First-principles data

SnCdAg₂S₄ in I4̄2m; r²SCAN+rVV10; share of the equilibrium shape on {001} 29.3 %
Cu2InAlTe4 in I-4; r2SCAN; energy of formation -0.40 eV/atom